Crystal; Space group; Case; Method; Remark; Result; experiment
Mn2Rh6B; Fm-3m; -; r2SCAN+rVV10; -; net magnetic moment 0.92 μB/atom; -
(10-11) CuAl4 surface; R-3m; 12.1 Å slab; HISS; -; work function 4.32 eV; -
Sc6GeTe5; C2/m; -; HISS; -; volume 24.6 Å³/atom; -
Sc2AsSb; P63/mmc; point defect Te_{Sb}, 1 out of 8; BEEF-vdW; doubtful; density of states within about 0.4 eV of the Fermi level 0.339 states/eV per atom; -
(010) NaCa3Bi2H surface; Immm; 9.4 Å slab; PET-OMat-S (machine-learned potential); -; surface energy 0.56 J/m2; -
AlB2; P6/mmm; Cr substituting for Al, 12.5% Cr; PBEsol; doubtful; "net spin moment of the cell 1.23 μB; largest spin moment on one atom 1.051 μB"; -
SrPbTa2O7; C2; -; SevenNet-l3i5 (machine-learned potential); -; bulk modulus 82 GPa; -
Al8PAs3Sb4; Pm; point defect In_{Al} (site 7 of 8), 1 out of 16; r2SCAN0; -; "calculated widest gap near the Fermi level 2.075 eV; calculated gap between filled and empty levels 2.075 eV"; -
La2Ni3P4; P-4m2; point defect Mn_{Ni} (site 3 of 3), 1 out of 12; r2SCAN+rVV10; -; "density of states within about 0.4 eV of the Fermi level 0.383 states/eV per atom; spin polarisation near the Fermi level -5.60 %; net spin moment of the cell 4.026 μB; largest spin moment on one atom 3.450 μB"; -
TiAl2; I41/amd; neutral Al vacancy (next to 6 Al and 6 Ti), 24-atom cell, Ti-rich; PBEsol; -; formation energy 1.79 eV; -
(110) VWGeSi3 surface; P4mm; 6.8 Å slab; HSE06; doubtful: it includes the strain energy of another functional's geometry; surface energy 2.36 J/m2; -
(001) A15 molybdenum surface; -; 5.6 Å slab; MEAM (force field); -; surface energy 2.89 J/m2; Mo (Im-3m): mean surface energy 1.96 J/m² (solid-vapor, at the melting point)
HfMoSb4; Cm; point defect V_{Sb}^{0} (next to 1 Hf, 2 Mo and 3 Sb), 48-atom cell, μ_i = μ_i(pure element); r²SCAN; -; formation energy 1.97 eV; -
(110) Hf3Fe2Cu surface; P4/mmm; 8.7 Å slab; HSE06; -; calculated band gap 0.00 eV; -
Ga2AlAs3; Cc; -; MACE-MPA-0 (machine-learned potential); -; formation energy -0.40 eV/atom; -
(311) NbIr3 surface; Pm-3m; 7.0 Å slab; r2SCAN+SOC; doubtful: it includes the strain energy of another functional's geometry; surface energy 3.41 J/m2; -